Simulation summary

Calculations on the reaction Ta(NtBu)(NMe2)3 → Ta(NtBu)(NMe2)2* + NMe2* (Ta(NtBu)(NMe2)3 = (tert-butylimido)tris(dimethylamido)tantalum) at a full inhibitor layer of butanethiol (bound by BuSH → C4H9S* + ½ H2; 6.1 per nm²), less one molecule per cell, on bare Cu(111) surface (1.48 nm² cell) with r²SCAN+rVV10 (remark: a surface atom is drawn up, over an unknown barrier; an inhibitor lifts off the surface, over an unknown barrier; an unconfirmed saddle; includes a rearrangement of the surface; the inhibitors move aside, over an unknown barrier) yield a reacting Ta···N separation at the transition state of 2.93 Å and a reacting N···Cu separation at the transition state of 1.81 Å.
Calculations on the reaction Ta(NtBu)(NMe2)3 → Ta(NtBu)(NMe2)2* + NMe2* (Ta(NtBu)(NMe2)3 = (tert-butylimido)tris(dimethylamido)tantalum) at a full inhibitor layer of aniline (bound by aniline → C6H6N* + ½ H2; 2.7 per nm²) on bare W(110) (1.48 nm² cell) with r²SCAN+rVV10 (remark: the inhibitors move aside, over an unknown barrier) yield a reacting Ta···N separation at the transition state of 3.21 Å and a reacting N···W separation at the transition state of 2.33 Å.